{"compound": "amorphous InGaZnO4 (a-InGaZnO4)", "system": "Ga atom (bonded to 4 O; 3.21 Å from the defect) at interstitial H (charge -1; as H on metal; nearest metals In at 1.8 Å, In at 1.9 Å, Ga at 3.1 Å, Ga at 3.2 Å and Zn at 3.4 Å)", "method": "HSE06 on r2SCAN geometries", "remark": "such values missed their lab check; a learned potential made the glass; usually not the lowest form at this charge; includes a lasting rearrangement of the glass", "nuclear quadrupole coupling constant C_Q of ⁷¹Ga [MHz]": 13.5}